{"formula": "silicon dangling bond with two Si neighbors and one O neighbor, near the interface between Si(001) and HfO2", "case": "0.6 Å into the Si from interface 2, the lower (001) face of Si against HfO2, total charge -1, reaction: Si-H + H in a bond of the channel → bare Si + H2", "xc": "r2SCAN", "remark": "one path at one site in one model; the bonds that change differ from those named; an end point may not be fully relaxed; the path dips below its end; the same calculation in HSE06 missed its lab check", "energy of the final state relative to the neutral dangling bond alone, H2 in the gas and an electron at the conduction edge of Si [eV]": 0.19}